Task: estimate the DSH result for CdBeSSe [P3m1].
Answer: calculated E_g (direct) 2.270 eV

Task: estimate the SevenNet-l3i5 (machine-learned potential) result for La2AsTe [R-3m] (remark: without LO-TO splitting).
Answer: highest-frequency Γ mode without LO–TO splitting 145 cm-1

Q: What does MACE-MPA-0 (machine-learned potential) give for Cu2PdFe [P4mm] (-2% uniaxial deformation along [100])?
A: The ΔE vs. the undeformed cell is 2.658 meV/atom and the axial stress under uniaxial loading (tensile positive) is -3.386 GPa.

Q: What does PBEsol give for CdLi2SiSe3Te [Cm]?
A: The low-frequency dielectric constant is 9.2.

Task: estimate the LDA result for Ni3CoFe2 [P2/m].
Answer: average volume per atom 10.3 Å³/atom

Q: What does r2SCAN give for NH4At [Imm2] (-2% equibiaxial strain in (001))?
A: The calculated E_g (direct) is 3.463 eV.

Task: estimate the LDA result for D03 GaFe3 [Fm-3m] (under 2 GPa).
Answer: lowest optical phonon frequency at Γ (imaginary shown as negative) 215.5 cm-1

Q: What does r2SCAN give for RuNbWV [F-43m] (constrained to the VWMoRu lattice) (remark: doubtful)?
A: The average v_F is 2.838 10⁵ m/s.